[rVV10] monoclinic BaSrTl4Te4 (space group P2/m, #10): m_e* = 0.41 m_0
[GGA-PBEsol] tetragonal CaZrO3 (space group P4/mbm, #127): m_e* = 0.54 m_0
[r²SCAN] trigonal CdMg7S6Se2 (space group P3m1, #156): m_e* = 0.31 m_0
[r²SCAN] CaTlInPbCl6 (space group R3), on the lattice of CaTlInPbBr6: m_e* = 0.82 m_0
[r²SCAN] O3-NaScO2 (space group R-3m, #166): m_e* = 1.13 m_0
[vdW-DF-cx] PoSbBr (space group P3m1) (remark: doubtful: the gap is so narrow that the bands may be inverted): m_e* = 0.08 m_0
[GLLB-SC] orthorhombic FeSi2, ε_biax = -3% in the (100) plane (remark: doubtful): m_e* = 4.07 m_0
[r2SCAN+D3(BJ)] monoclinic C5H4N2O2 (space group P2_1/m, #11) (remark: doubtful): m_e* = 2.96 m_0
[GGA-PBEsol] cubic Cs2CuRhF6 (space group Fm-3m, #225): m_e* = 1.20 m_0
[r2SCAN+rVV10] MoSe2 (space group P-6m2): m_e* = 0.62 m_0; vs experiment: MoSe2 (P63/mmc): electron mass 0.8 m_e (monolayer)
[GGA-PBEsol] rhombohedral KNbO3 (space group R3m, #160), ε_biax = -1.5% in the (11-20) plane: m_e* = 0.45 m_0
[r²SCAN] Sc2NbSbO8 (space group Cmmm): m_e* = 0.82 m_0
[TASK] InSiTe3, sheet, +1.5% biaxial strain in its plane: m_e* = 0.38 m_0
[r2SCAN+rVV10] triclinic HfTiMo2O10 (space group P-1, #2): m_e* = 1.21 m_0
[r²SCAN] tetragonal BaCu2O2 (space group I4_1/amd, #141), uniaxially strained by +2% along [100], zero transverse strain: m_e* = 0.37 m_0
[r²SCAN] MgGeAl2In2O8 (space group Cm): m_e* = 1.17 m_0